| Formula | Symmetry | Case | Theory | Remark | Result |
|---|---|---|---|---|---|
| CoS4Ti2 | C2/m | Co–Ti antisite pair, charge: 0 | DFT-r2SCAN | - | energy to exchange two nearby atoms 0.91 eV |
| Al3Hf2Ir2NiSc(010) surface | Amm2 | a half layer of Al termination above Ir | DFT-r2SCAN | - | work function 4.34 eV |
| ordered Hg0.75Cd0.25S | Pmn2_1 | sulfur antisite on the mercury site (S_{Hg}), site 4b, x/a = 0.25, y/b = 0.33, z/c = 0.5 | r2SCAN+rVV10 with HSE06 band edges | further charges may be stable | unpaired electrons (charge +2) 0.00; unpaired electrons (charge +1) 1; unpaired electrons (charge 0) 0.00 |
| zinc-blende Ge0.5Si0.5 | - | nitrogen-for-germanium substitution (N_{Ge}), optimal growth conditions for forming the defect | r2SCAN with HSE06 band edges | - | formation energy with Fermi level at valence band top (charge +1) 4.13 eV; formation energy with Fermi level at valence band top (charge 0) 3.97 eV; formation energy with Fermi level at valence band top (charge -1) 4.59 eV; formation energy with Fermi level at valence band top (charge -2) 5.77 eV; formation energy with Fermi level at valence band top (charge -3) 7.11 eV |
| alpha-Al2O3 | - | carbon-silicon pair (C_{Al}–Si_{Al}) | DFT-r2SCAN | the host may rearrange around C_Al(-2) | binding energy (positive if they attract) (C_Al(-2) + Si_Al(+1) → C_Al–Si_Al(-1)) 1.64 eV |
| GeSb2Te4 | R3m | nitrogen-for-tellurium substitution (N_{Te}), 3a site at (0, 0, 0.44) | DFT-HSE06 | - | transition level above valence band (0/-1) 0.00 eV; transition level below conduction band (0/-1) 0.40 eV |
| orthorhombic MgGeN2 | Pna21 | Al on Mg's site, in the growth that favours it most | r2SCAN with HSE06 band edges | - | formation energy with Fermi level in mid gap 0.48 eV |
| Wadsley–Roth Nb9O25P | I-4 | interstitial hydrogen (H_{i}), optimal growth conditions for forming the defect | r2SCAN with HSE06 band edges | further charges may be stable; By its imaginary polar vibration the perfect crystal would distort at 0 K, and these numbers are for the undistorted form | formation energy with Fermi level in mid gap -0.74 eV |